First-principles data

| Compound | System | Method | Remark | Desorption energy of the volatile etch product [eV] |
|---|---|---|---|---|
| HfF4(100) | reaction HfBr* + 3 F* → Hf vacancy + HfF3Br(g) at a top Hf atom (originally bonded to 6 F), 1.52 nm² cell | ωB97M-V//r2SCAN+rVV10 | not checked against measurements | 3.63 |
| β-ZrF4(100) surface | reaction Zr(tfac)* + 3 F* → Zr vacancy + ZrF3(tfac)(g) (tfac = trifluoroacetylacetonate) at a top Zr atom (originally bonded to 6 F), 1.54 nm^2 surface supercell | HSE06-D3(BJ)//r2SCAN+rVV10 | not checked against measurements | 3.81 |
| CaO(100) at zero adsorbate coverage | reaction Ca(Me2amd)2* + 2 H* (on O) → Ca vacancy holding 2 H + Ca(Me2amd)2(g) (Me2amd = N,N'-dimethylacetamidinate) at a top Ca atom (originally bonded to 5 O), 1.37 nm^2 surface supercell | RPBE//r2SCAN+rVV10 | not checked against measurements; a state may be metastable | 1.11 |
| F-covered bixbyite In2O3(111) with 3.4 F atoms per nm² | reaction In(NMe2)* + 2 F* → In vacancy + InF2(NMe2)(g) at a top In atom (originally bonded to 3 O and 3 F), 1.78 nm^2 surface supercell | ωB97M-V//r2SCAN+rVV10 | not checked against measurements | 6.30 |